{"compound": "α-cristobalite SiO2(101) slab bearing 4.9 single silanols (≡Si-OH) per square nanometer of surface", "system": "band of the symmetric C-H stretch of CH3 bonded to N (6 modes per cell) at the reacting site before the step O-Mo(NMe2)3* → O-MoH(NMe2)2* + MeN=CH2 (earlier: Mo(NMe2)4 binds at O-H and loses NMe2 as HNMe2), cell area 1.6 nm²", "method": "PBEsol", "remark": "not checked against measurements", "infrared intensity per cell for polarization perpendicular to the surface [km/mol]": 74}